Simulation summary

Task: estimate the harmonic transition-state theory on rev-vdW-DF2 result for MoO₂(CH₃)Cl* + H* -> MoO₂Cl* + CH₄* on Mo (111) (remark: this method missed its lab check on barriers).
Answer: log10 of the forward reaction rate per site in s⁻¹ at unit coverages and 200 °C 3.8, log10 of the forward reaction rate per site in s⁻¹ at unit coverages and 300 °C 5.6, log10 of the forward reaction rate per site in s⁻¹ at unit coverages and 400 °C 6.8 and log10(k_rev/s⁻¹) at 300 °C, per site at unit coverages 4.7

Task: estimate the transition-state theory on HSE06-D3(BJ)//r²SCAN+rVV10 result for the reaction O-[C3H9Si]* + Mo(NtBu)2(NMe2)2 → O-Mo(NtBu)2(NMe2)* + [C3H9Si]NMe2 (Mo(NtBu)2(NMe2)2 = bis(tert-butylimido)bis(dimethylamido)molybdenum) at a full inhibitor layer of (dimethylamino)trimethylsilane (bound by SiMe3(NMe2) + H* → SiC3H9* + C2H7N; 2.8 per nm²), less one molecule per cell, on amorphous SiO₂ film surface with an areal OH density of 4.1/nm² (10 Pa gas pressure, 1.45 nm² cell) (remark: not checked against measurements; an unconfirmed saddle; one patch of a glass that a learned potential made; the slab has a lower form; with estimated vibrations).
Answer: log10 of the net rate per site in s⁻¹ at 150 °C, for this reaction in the absence of competing ones -23.8, log10 of the net rate per site in s⁻¹ at 250 °C, for this reaction in the absence of competing ones -20.2 and log10 of the net rate per site in s⁻¹ at 350 °C, for this reaction in the absence of competing ones -17.7

Q: What does transition-state theory on r²SCAN+rVV10 give for the etch step (*Si)2GeCl2 + HCl(g) → (*Si)GeCl3 + *SiH (HCl breaking the Ge-Si back bond; once the site has reacted with 1 Cl2; Ge in place of the reacting Si atom) on Si(100)-(2×1), with one Cl on each dimer atom (1.18 nm² cell) (remark: this method missed its lab check on barriers; a lower path may exist; includes the strain of a crowded layer)?
A: The log10 of the rate in s⁻¹ at which a free site reacts over the barrier with the gas at 1 Torr, 25 °C is -20.4, the log10 of the rate in s⁻¹ at which a free site reacts over the barrier with the gas at 1 Torr, 250 °C is -10.6, the log10 of the rate in s⁻¹ at which a free site reacts over the barrier with the gas at 1 Torr, 600 °C is -5.3, the log10 of the unimolecular rate constant in s⁻¹ at 25 °C, adsorbed state to transition state is -15.6, the log10 of the unimolecular rate constant in s⁻¹ at 250 °C, adsorbed state to transition state is -4.3 and the log10 of the unimolecular rate constant in s⁻¹ at 600 °C, adsorbed state to transition state is 1.8.

Task: estimate the r²SCAN result for Pca2_1 Hf₀.₅Zr₀.₅O₂:Ge with 6.25% Ge on the cation sublattice and 1.56% uncompensated O vacancies on the O sublattice (zero stress, single Hf₁₅Zr₁₅Ge₂O₆₃ SQS, single domain, axis 1 ∥ long axis, axis 3 ∥ P (fluorite reference)) (remark: not checked against measurements).
Answer: d33 -2.3 pm/V, d31 -4.5 pm/V, d32 -2.1 pm/V, d15 -6.9 pm/V, d24 9.7 pm/V and d33,f (clamped film, along c) -4.09 pm/V

Task: estimate the r²SCAN+rVV10 result for WF₆ on the 0.25 ML fcc-O (2×2) precovered Ir(111) surface (coverage 0.98 × 10¹⁴ cm⁻², molecular state) (remark: not checked against measurements; partly dissociated, with a bond stretched by over 18%; a bond of the surface opens).
Answer: adsorption energy (negative if bound) -0.98 eV

Task: estimate the r²SCAN with a full core hole result for an O atom (neighbours In at 2.11 Å (which has 5 O), In at 2.12 Å (6 O), In at 2.21 Å (5 O), In at 2.32 Å (6 O)) in amorphous In-Ga-Zn-O (In:Ga:Zn = 2:1:1) (sample 4, generated by quenching, no defect introduced, smeared by 1 eV, energy axis anchored to the peak position measured for ZnO) (remark: such values missed their lab check; a learned potential made the glass).
Answer: O K-edge absorption onset at a cross section of 0.25 Mb 531.55 eV, O K-edge XAS centroid (528–548 eV) 538.14 eV, oxygen K-edge absorption peak energy (1st of 3 peaks) 533.1 eV, O K-edge NEXAFS peak energy (2nd peak out of 3) 536.2 eV and hν at O K-edge XAS peak 3 of 3 540.1 eV

Task: estimate the HSE06 result for the aluminum vacancy (V_Al) in wurtzite aluminium nitride (charge -1, spin 1, about Cs symmetry, nucleus: Al with 4 N at 1.87 to 1.90 Å, 1.87 Å from the atom with the most spin) (remark: the isotropic part lacks core polarization).
Answer: aluminum-27 A-tensor principal value closest to zero -12.8 MHz, intermediate-magnitude principal value of the ²⁷Al hyperfine tensor -14.0 MHz and principal ²⁷Al hyperfine coupling of largest magnitude -14.5 MHz

Q: What does r²SCAN+rVV10 give for the reaction Si-Si + H2O → Si-OH + H-Si of one molecule with one Si-Si bond in hydrogenated amorphous silicon carbide (SiC:H) with 42% H (modelled as Si40C44H60) (at one 2.49 Å bond picked for a low product, with the attacked Si bonded to 1 H, 2 C and 1 Si, and the leaving Si to 3 C and 1 Si at angles of 98°, 107° and 135° to the bond) (remark: the glass is a bond-switching model)?
A: The zero-point energy correction to the pre-reaction complex energy (relative to the free gas and the empty glass) is 0.08 eV, the ΔE_ZPE at the TS (vs. free gas + empty glass) is 0.09 eV and the reaction-energy zero-point correction ΔZPE (free gas and pristine glass as reference) is 0.06 eV.

Task: estimate the r²SCAN with HSE06 band edges result for P on O's site in α-Ga2O3 (R-3c) (remark: this method missed its lab check).
Answer: q_max (stable charge states) 7 e and lowest charge state that is stable -1 e

Task: estimate the rev-vdW-DF2 result for Cu(acac)2 adsorbed on bare Cu(111) (coverage 0.67 × 10¹⁴ cm⁻², molecular state).
Answer: min d(Cu–Cu) (adsorbate–substrate) 2.53 Å

Task: estimate the r²SCAN result for fluorine hopping between interstitial positions in diamond (carbon) (path: the lowest for long-range travel, charge +1) (remark: a change of spin could lower the barrier).
Answer: Em 3.27 eV

Q: What does r²SCAN-D4/SMD//B3LYP-D4 give for the H₂F₃⁻-induced splitting of the Si–N bond of the water-solvated silicon nitride cluster Si(NHSiH₃)₂F-NHSiH₃ (microsolvated by 3 extra waters, 1 mol/L etchant, associative route) (remark: this method missed its lab check)?
A: The free energy at 25 °C of the third activated complex (cleavage of the Si-N bond) with the separated reactants taken as zero is 6.4 kJ mol⁻¹ and the Gibbs energy ΔG of the post-reactive complex relative to the reactants at infinite separation (25 °C) is -63.8 kJ mol⁻¹.

Task: estimate the scalar-relativistic LDA result for the Fe + Hf system (two neutral atoms in free space) (for the lowest-energy unrestricted determinant found) (remark: unlike r2SCAN's).
Answer: net number of unpaired electrons at 0.3 Å 2

Q: What does r²SCAN give for an In atom (bonded to 6 O; 2.82 Å from the defect) at an O vacancy holding two H (charge +2; as one H on metal and a hydroxyl; the missing O was bonded to 4 In; nearest metals In at 2.1 Å, In at 2.2 Å, In at 2.7 Å, In at 3.1 Å and In at 3.5 Å) in amorphous In-Zn oxide (In:Zn = 2:1) (remark: such values missed their lab check, which had only other elements; a learned potential made the glass)?
A: The C_Q (e²qQ/h) of ¹¹⁵In is -152 MHz and the quadrupolar asymmetry parameter ηQ is 0.78.

Q: What does r²SCAN with semicore states give for a Ga atom (bonded to 4 O at 1.84 to 1.87 Å) (the 2nd highest in coupling of 3 such) in InGaZnO₄ in the amorphous state (sample 8, generated by quenching, no defect introduced) (remark: such values missed their lab check; a learned potential made the glass)?
A: The ⁷¹Ga C_Q is 10.8 MHz.

Q: What does r²SCAN give for Al at the (20-21)[1-210] symmetric tilt boundary in hexagonal close-packed Ru (number of solute atoms per unit GB area = 1.39 nm⁻²) (remark: this method missed its lab check)?
A: The ΔE_seg of the lowest-energy segregation site vs. the most stable bulk Ru site (negative = favourable) is -0.61 eV.